- alpha-magnesium silver antimonide: DFT-r2SCAN Ag 4d electron count per atom (filled states) 9.9, normalized first moment of the occupied Ag 4d projected density of states about the VBM -5.47 eV, Sb 5s electron count per atom (filled states) 1.8, normalized first moment of the occupied Sb 5s projected density of states about the VBM -9.64 eV, Sb 5p electron count per atom (filled states) 4.5, normalized first moment of the occupied Sb 5p projected density of states about the VBM -2.90 eV
- SrCaInGa (space group F-43m): DFT-r2SCAN In 5s electron count per atom (filled states) 1.6, mean energy of the filled indium 5s states measured from the Fermi level -5.26 eV, In 5p electron count per atom (filled states) 2.7, mean energy of the filled indium 5p states measured from the Fermi level -1.32 eV, Ga 4s electron count per atom (filled states) 1.7, mean energy of the filled gallium 4s states measured from the Fermi level -5.71 eV
- tetragonal V$_5$Cr$_4$Ga (space group P4/mmm): DFT-r2SCAN V 3d electron count per atom (filled states) 3.9, mean energy of the filled vanadium 3d states measured from the Fermi level -1.66 eV, Cr 3d electron count per atom (filled states) 5.2, mean energy of the filled chromium 3d states measured from the Fermi level -1.66 eV, Ga 4s electron count per atom (filled states) 1.1, mean energy of the filled gallium 4s states measured from the Fermi level -7.23 eV
- trigonal Ba$_3$In$_2$Ga$_2$Ge$_4$ (space group P$\bar{3}$m1): DFT-r2SCAN Ba 5p electron count per atom (filled states) 5.9, mean energy of the filled barium 5p states measured from the Fermi level -13.96 eV, In 5s electron count per atom (filled states) 1.0, mean energy of the filled indium 5s states measured from the Fermi level -6.31 eV, In 5p electron count per atom (filled states) 1.9, mean energy of the filled indium 5p states measured from the Fermi level -4.25 eV